LDA gives polar orthorhombic (Pca21) HfO2 with Al on 3.12% of the cation sites and P on 3.12% of the cation sites (stress-free, one quasi-random Hf30AlPO64 cell) (remark: not checked against measurements; a more distorted form of the stress-free polar phase is lower) an a-axis length of 5.188 Å, a cell parameter b of 4.968 Å and a lattice constant c of 4.995 Å.
r2SCAN+rVV10 predicts that layered hexagonal (held flat) AlN with Mg on 8.33% of the cation sites and Zr on 8.33% of the cation sites (clamped to the wurtzite phase's (0001) plane at -1% biaxial strain, one quasi-random Al40Mg4Zr4N48 cell) (remark: not checked against measurements) has an a-axis length of 3.142 Å and a lattice constant c of 4.552 Å.
LDA predicts that orthorhombic Pca2_1 Hf$_{0.5}$Zr$_{0.5}$O$_{2}$ with Al and Ti on 6.25% and 3.12% of the cation sites and compensating V_O on 1.56% of the O sites (relaxed lattice parameters and positions (zero stress), one Zr$_{15}$Hf$_{14}$Al$_{2}$TiO$_{63}$ SQS, no configurational averaging) (remark: not checked against measurements) has an a-axis length of 5.182 Å, a cell parameter b of 4.966 Å and a lattice constant c of 5.001 Å.
r2SCAN+rVV10 predicts that ZB AlN containing 8.33% indium and 8.33% lutetium (cation basis) (relaxed lattice parameters and positions (zero stress), one Al$_{40}$In$_{4}$Lu$_{4}$N$_{48}$ SQS, no configurational averaging) (remark: not checked against measurements) has an a-axis length of 4.475 Å.
r2SCAN+rVV10 gives rs-Zn$_{0.67}$Mg$_{0.33}$O doped with 8.33 cat.% Li and compensated by V_O on 4.17% of the O sites (relaxed lattice parameters and positions (zero stress), one Zn$_{28}$Mg$_{16}$Li$_{4}$O$_{46}$ SQS, no configurational averaging) (remark: not checked against measurements) an a-axis length of 4.226 Å.
HSE06 predicts that Sr and Hf co-doped wurtzite GaN (8.33% and 8.33% of cation sites, respectively) (relaxed lattice parameters and positions (zero stress), one Ga$_{40}$Sr$_{4}$Hf$_{4}$N$_{48}$ SQS, no configurational averaging) (remark: not checked against measurements) has an a-axis length of 3.285 Å and a lattice constant c of 5.262 Å.
PBEsol predicts that zincblende ZnO with 41.7% Ca cation substitution (relaxed lattice parameters and positions (zero stress), one Zn$_{28}$Ca$_{20}$O$_{48}$ SQS, no configurational averaging) (remark: not checked against measurements) has an a-axis length of 4.787 Å.
r2SCAN+rVV10 gives (La, Li) co-doped BaTiO$_{3}$ perovskite (1 La and 1 Li on Ba sites per 8 f.u.) (zero-stress geometry in P4mm, lowest-energy atomic arrangement found, axes chosen so that a$_{pc}$ ≤ b$_{pc}$ ≤ c$_{pc}$) (remark: not checked against measurements) a unit-cell dimension a of 3.937 Å, a unit-cell edge length b of 3.937 Å, a lattice parameter c of 4.053 Å, a formula unit volume V$_{fu}$ of 62.82 Å^3 and a mean octahedron–anion–octahedron bond angle of 171.4 °.
HSE06 gives polar orthorhombic (Pca21) HfO2 with Mg on 3.12% of the cation sites, compensating vacancies on 1.56% of the O sites and uncompensated vacancies on 3.12% of the O sites (stress-free, one quasi-random Hf31MgO61 cell) (remark: not checked against measurements) an a-axis length of 5.236 Å, a cell parameter b of 5.027 Å and a lattice constant c of 5.059 Å.
r2SCAN+rVV10 gives Ruddlesden-Popper Sr$_{5}$Ti$_{4}$O$_{13}$ in which La occupies 1 of the Sr sites and Sc occupies 1 of the Ti sites in each 2-formula-unit cell (lowest-energy configuration located, stress-free cell, space-group symmetry P1, ideal RP axes chosen with a ≤ b) (remark: not checked against measurements) a unit-cell dimension a of 3.900 Å, a unit-cell edge length b of 3.904 Å, a lattice parameter c of 36.177 Å, a formula unit volume V$_{fu}$ of 275.44 Å^3, a mean octahedron–anion–octahedron bond angle of 171.2 ° and a largest departure of a unit-cell angle from 90° of 0.1 °.
PBEsol predicts that rocksalt Al$_{0.67}$Sc$_{0.33}$N co-doped with 4.17% Si on the cation sublattice and 4.17% C on the anion sublattice (relaxed lattice parameters and positions (zero stress), one Al$_{30}$Sc$_{16}$Si$_{2}$C$_{2}$N$_{46}$ SQS, no configurational averaging) (remark: not checked against measurements) has an a-axis length of 4.212 Å.
LDA predicts that Y-substituted perovskite BaTiO$_{3}$ (1 Y_Ti + 1 H_i per 8 f.u.) (most stable configuration found, fully relaxed, P1 symmetry, pseudocubic a ≤ b ≤ c) (remark: not checked against measurements) has a unit-cell dimension a of 3.969 Å, a unit-cell edge length b of 4.018 Å, a lattice parameter c of 4.065 Å, a formula unit volume V$_{fu}$ of 64.81 Å^3, a mean octahedron–anion–octahedron bond angle of 171.3 ° and a largest departure of a unit-cell angle from 90° of 0.2 °.
LDA predicts that a rutile TiO$_{2}$ supercell (8 formula units) containing 1 oxygen vacancy and 2 Al substituting for Ti (P1 configuration, lowest in energy of those found, (101) film with in-plane lattice 50% of the way from unstrained to SnO$_{2}$-matched, ideal rutile setting) (remark: not checked against measurements; the film keeps a shear from its dopants' order) has a unit-cell dimension a of 4.589 Å, a unit-cell edge length b of 4.615 Å and a lattice parameter c of 2.909 Å.
PBEsol predicts that layered hexagonal (held flat) GaN with Mg on 16.7% of the cation sites and Hf on 16.7% of the cation sites (clamped to the wurtzite phase's (0001) plane at 0% biaxial strain, one quasi-random Ga32Mg8Hf8N48 cell) (remark: not checked against measurements) has an a-axis length of 3.282 Å and a lattice constant c of 4.883 Å.
PBEsol predicts that (La, Na) co-doped BaTiO$_{3}$ perovskite (1 La and 1 Na on Ba sites per 8 f.u.) (zero-stress geometry with Cm symmetry, lowest-energy atomic arrangement found, axes chosen so that a$_{pc}$ ≤ b$_{pc}$ ≤ c$_{pc}$) (remark: not checked against measurements) has a unit-cell dimension a of 3.948 Å, a unit-cell edge length b of 3.964 Å, a lattice parameter c of 3.964 Å, a formula unit volume V$_{fu}$ of 62.02 Å^3, a mean octahedron–anion–octahedron bond angle of 172.5 ° and a largest departure of a unit-cell angle from 90° of 0.2 °.
LDA predicts that rock-salt GaN co-doped with 8.33 at.% Be and 8.33 at.% Zr (cation basis) (relaxed lattice parameters and positions (zero stress), one Ga$_{40}$Be$_{4}$Zr$_{4}$N$_{48}$ SQS, no configurational averaging) (remark: not checked against measurements) has an a-axis length of 4.221 Å.
LDA predicts that ZB Al$_{0.75}$Sc$_{0.25}$N containing 4.17% calcium and 4.17% hafnium (cation basis) (relaxed lattice parameters and positions (zero stress), one Al$_{32}$Sc$_{12}$Hf$_{2}$Ca$_{2}$N$_{48}$ SQS, no configurational averaging) (remark: not checked against measurements) has an a-axis length of 4.513 Å.
r2SCAN+rVV10 predicts that perovskite SrZrO3 with 2 Na for Sr and 1 O vacancy in 8 formula units (lowest arrangement found, stress-free, space group Pm, pseudocubic axes a ≤ b ≤ c) (remark: not checked against measurements) has a unit-cell dimension a of 4.066 Å, a unit-cell edge length b of 4.084 Å, a lattice parameter c of 4.111 Å, a formula unit volume V$_{fu}$ of 68.25 Å^3, a mean octahedron–anion–octahedron bond angle of 155.1 ° and a largest departure of a unit-cell angle from 90° of 0.5 °.
PBEsol gives (Na, F) co-substituted perovskite BaZrO$_{3}$ (1 Na on Ba sites and 1 F on O sites per 8 formula units) (lowest-energy arrangement found, fully relaxed cell, space group Amm2, pseudocubic a ≤ b ≤ c) (remark: not checked against measurements; its symmetry isn't settled) a unit-cell dimension a of 4.164 Å, a unit-cell edge length b of 4.164 Å, a lattice parameter c of 4.182 Å, a formula unit volume V$_{fu}$ of 72.51 Å^3 and a mean octahedron–anion–octahedron bond angle of 170.1 °.
PBEsol predicts that layered hexagonal ZnO co-doped with 16.7 cat% Na and 16.7 cat% Ga, held flat (relaxed lattice parameters and positions (zero stress), one Zn$_{32}$Na$_{8}$Ga$_{8}$O$_{48}$ SQS, no configurational averaging) (remark: not checked against measurements) has an a-axis length of 3.479 Å and a lattice constant c of 4.412 Å.
r2SCAN+rVV10 gives Hf-doped rocksalt Zn$_{0.67}$Mg$_{0.33}$O with Hf on 4.17% of cation sites and charge-compensating cation vacancies on 4.17% (relaxed lattice parameters and positions (zero stress), one Zn$_{28}$Mg$_{16}$Hf$_{2}$O$_{48}$ SQS, no configurational averaging) (remark: not checked against measurements) an a-axis length of 4.252 Å.
r2SCAN predicts that layered hexagonal AlN co-doped with 2.08 cat% Li and 4.17 cat% Ti, held flat (relaxed lattice parameters and positions (zero stress), one Al$_{45}$Ti$_{2}$LiN$_{48}$ SQS, no configurational averaging) (remark: not checked against measurements) has an a-axis length of 3.303 Å and a lattice constant c of 4.151 Å.
LDA predicts that zirconium-doped, cation-deficient Al$_{0.75}$Sc$_{0.25}$N, hexagonal BN-like polymorph with planarity enforced, 6.25% dopant and 2.08% compensating vacancies on cation sites (wz (0001) in-plane lattice, ε$_{∥}$ = -3%, 1 SQS, Al$_{32}$Sc$_{12}$Zr$_{3}$N$_{48}$) (remark: not checked against measurements) has an a-axis length of 3.162 Å and a lattice constant c of 4.587 Å.
LDA predicts that rock-salt AlN co-doped with 8.33 at.% Sr and 8.33 at.% Zr (cation basis) (relaxed lattice parameters and positions (zero stress), one Al$_{40}$Sr$_{4}$Zr$_{4}$N$_{48}$ SQS, no configurational averaging) (remark: not checked against measurements) has an a-axis length of 4.203 Å.